## MgZnMnF6 (P-31c)
r²SCAN+U results
antiferromagnetic-to-paramagnetic transition temperature: 1.5 K
mean-field ordering temperature: 1.9 K
Weiss constant θ: -1.5 K
bandwidth of spin-wave excitations: 0.20 meV
maximum magnon velocity: 0.12 km/s
minimum spin-wave velocity: 0.09 km/s

## CsGdSe2TeZn (Cmcm)
r²SCAN+rVV10 results
antiferromagnetic-to-paramagnetic transition temperature: 4.2 K
mean-field ordering temperature: 10 K
Weiss constant θ: -10 K
bandwidth of spin-wave excitations: 0.74 meV
maximum magnon velocity: 0.43 km/s